Calculated properties

At the r²SCAN level, a neutral N monovacancy in Mn5FeCr6N12 in No. 65 shows a vacancy-induced change in total magnetic moment of 0.47 μB.